Computed values

DFT (r2SCAN) run on amorphous gallium zinc oxide with an atomic Ga:Zn ratio of 5:1, Ga atom (neighbours O at 1.84, 1.84 and 1.88 Å; H at 1.55 Å; nearest metal Zn at 3.01 Å; 1.55 Å from the defect) at an O vacancy with one H 3.9 Å away (charge -1; as H on metal; the missing O was bonded to 2 Ga and 2 Zn; the metals nearest to the vacant site are Ga at 1.4 Å, Ga at 1.7 Å, Ga at 2.1 Å, Ga at 3.0 Å and Ga at 3.6 Å) (remark: not checked against measurements; a learned potential made the glass; metals trap two of the electrons; without the cell's charged background, about 0.2 eV higher per unit of positive charge; with the core hole its sign may differ) finished: initial-state gallium 1s core-electron binding energy minus its mean value in the film without defects = -0.12 eV, defect-induced initial-state shift in the Ga 1s binding energy of the same atom = -0.31 eV
rev-vdW-DF2//r²SCAN+rVV10 run on fluorinated β-Ga₂O₃(010) with 11.6×10¹⁴ F/cm², ligand transfer F* + SiHCl(CH3)2 → H* + SiFCl(CH3)2, which hands H to a top Ga atom (originally bonded to 3 F and 2 O), 1.37 nm² cell (remark: r2SCAN+rVV10 missed its lab check on barriers; a more strongly bound state lies off this path; the surface is metastable, as it has a lower form) finished: max_(i<j) (E_j − E_i) along the reaction path, including desorption = 0.74 eV
rev-vdW-DF2//r²SCAN+rVV10 run on OH/H-terminated Si₀.₅Ge₀.₅(100) (OH on Si and H on Ge in each dimer, alternating sides of the row), etch step (*GeH)(*Si)2Si(OH) + H2O(g) + H2O(g) → (*Si)2Si(OH)2 + *GeH2 + H2O(g) (H2O breaking the Si-Ge dimer bond, with a second H2O as the proton's relay), at the Si that starts bonded to O at 1.66, Si at 2.35, Si at 2.36 and Ge at 2.47 Å, whose 2.47 Å bond breaks, 1.22 nm² cell (remark: not checked against measurements; one random arrangement of the alloy) finished: energy change on co-adsorbing the two unreacted molecules (negative means bound) = -1.28 eV, ΔE (separated reactants → separated products) = -0.93 eV, energy change on forming the adsorbed products from the separated reactants = -1.25 eV, desorption energy E_des of the volatile product = 0.32 eV
hybrid DFT (HSE06) run on As_Se defect in a free-standing 1T-SnSe₂ monolayer (remark: one charge is never the lowest in HSE06 (negative U); such values missed their lab check) finished: (0/−) acceptor level above the valence band = 0.80 eV, (0/−) acceptor level below the conduction band = 0.72 eV, vacuum-referenced (0/-1) charge transition level = -5.78 eV
rev-vdW-DF2//r²SCAN+rVV10 run on SiH2(NEt2)2 adsorbed on α-cristobalite SiO2(101) with 4.9 F per nm², coverage 0.61 per nm², intact (remark: not checked against measurements) finished: E_slab+ads − E_slab − E_ads,free = -0.51 eV
RPBE ΔSCF on r²SCAN+rVV10 geometries run on bare Cu(111) surface, C atom (bonded to 2 H, O and C; one of 3 alike) of intact adsorbed (3-aminopropyl)triethoxysilane, coverage 0.67 per nm² (remark: its lab check passed, but had no case like this) finished: BE(C 1s) relative to the Fermi edge with single-line experimental calibration = 286.18 eV
DFT-PBEsol run on Pd_4 cluster adsorbed on Al(111), unreacted with the surface (remark: the same calculation in r2SCAN+rVV10 missed its lab check; a larger cell may hold a lower, longer shape; rests on an intact structure that is metastable against reacting with the surface) finished: relative energy of the upright or heaped isomer with respect to the flat-lying isomer = 1.81 eV
HSE06 on r²SCAN geometries run on In-Ga-Zn oxide (amorphous, 2:3:1 metal atomic ratio), O atom (bonded to 1 In and 2 Ga; 2.51 Å from the defect) at an O vacancy holding one H (charge -1; as H on metal; the missing O was bonded to 1 In and 2 Ga; nearest metals In at 1.8 Å, Ga at 1.8 Å, Ga at 2.4 Å, Zn at 2.8 Å and In at 2.9 Å) (remark: such values missed their lab check; a learned potential made the glass; metals trap two of the electrons, and in HSE06 such forms are almost never as stable as charge +1) finished: electric quadrupole coupling constant C_Q of the O-17 nucleus = 4.70 MHz
r²SCAN on HSE06 geometries run on aluminum nitride, substitutional Ca impurity at the Al site complexed with a substitutional C impurity at the N site (CaAl–CN), charge +1, spin 1/2, about Cs symmetry, nucleus: Al with 4 N at 1.86 to 1.94 Å, 1.94 Å from the atom with the most spin (remark: this charge is never the stable one; the isotropic part lacks core polarization) finished: isotropic hyperfine parameter a for ²⁷Al = -21.3 MHz, ²⁷Al anisotropic hyperfine constant b (A∥ = a + 2b) = 0.70 MHz
LAK on r²SCAN geometries run on In-Ga-Zn oxide (amorphous, 4:1:1 metal atomic ratio), Ga atom (with a share of the trapped electrons; neighbours O at 1.85, 1.86 and 1.94 Å; nearest metal In at 2.70 Å; 1.84 Å from the defect) at an O vacancy holding one H (charge -1; as H on metal; the missing O was bonded to 2 In, 1 Ga and 1 Zn; nearest metals In at 1.7 Å, Ga at 1.8 Å, Zn at 2.3 Å, In at 2.5 Å and Zn at 3.8 Å) (remark: such values missed their lab check; a learned potential made the glass; metals trap two of the electrons, and in HSE06 such forms are almost never as stable as charge +1) finished: nuclear quadrupole coupling constant C_Q of ⁷¹Ga = 18.5 MHz, electric-field-gradient (EFG) asymmetry η = 0.50
HISS run on zinc selenide, substitutional Sn impurity at the Zn site (SnZn), net spin 1 μB at charge +1 and 0 μB at charge 0 (remark: such values missed their lab check) finished: reorganisation energy λ for q = +1, starting at the q = 0 equilibrium geometry = 0.45 eV, S_HR in charge state +1, from the geometry of charge state 0 = 22, ħΩ (charge +1, +1/0 configuration coordinate) = 19 meV, reorganisation energy λ for q = 0, starting at the q = +1 equilibrium geometry = 0.48 eV, S_HR in charge state 0, from the geometry of charge state +1 = 24, ħΩ (charge 0, +1/0 configuration coordinate) = 19 meV
hybrid DFT (HSE06) run on zinc-blende ZnS in F-43m, Pb on Zn's site, in its lowest form at each charge (remark: not checked against measurements) finished: (2+/+) double donor level above the valence band = 0.65 eV, linear pressure coefficient of ε(+2/+1) − E_VBM = -3 meV/GPa, ∂(E_CBM − ε(+2/+1))/∂P = 66 meV/GPa